Calculated properties

r2SCAN+D3(BJ) predicts that an atomically thin sheet of Cl6 Na2 Zr1 (R-3) (3-layer slab) has a cleaving energy of 0.2 J m-2.

DFT (PBEsol) predicts that a bromine substitutional on selenium (site 3 of 4) in Cs1 Se8 Ti5 (C2/m) (1 in every 16 substituted) has a density of states N(E) averaged over approximately E_F ± 0.4 eV of 0.696 states/eV per atom.

r2SCAN meta-GGA predicts that Mn substituting for Cu in CoNi2Cu (P4/mmm) (1 in 8) has an energy of substitution of -0.6 eV.

r2SCAN meta-GGA predicts that Sn3Ge5Si4 (Cm) has a calculated occupied-unoccupied gap of 0.000 eV.

v2-sregTM predicts that a neutral zirconium-on-palladium antisite in Pd2 Zr1 (I4/mmm) (27 atoms/cell) has a density of states N(E) averaged over approximately E_F ± 0.4 eV of 0.567 states/eV per atom.

vdW-DF2 predicts that a neutral rhodium-on-magnesium antisite (next to 3 Cu) in Ba4 Cu1 Mg2 Rh1 (P-6m2) (32-atom cell, chemical potentials of the pure elements) (remark: doubtful: it includes the strain energy of another functional's geometry) has a formation energy of -0.9 eV.

MACE-MPA-0 (machine-learned potential) predicts that Ti6C5O (C2/m) has a K_0 of 271 GPa.

r2SCAN meta-GGA predicts that the (100) surface of ZrFe4Si2 (P42/mnm) (3.4 Å film) (remark: doubtful) has a surface energy γ of 2.3 J m-2.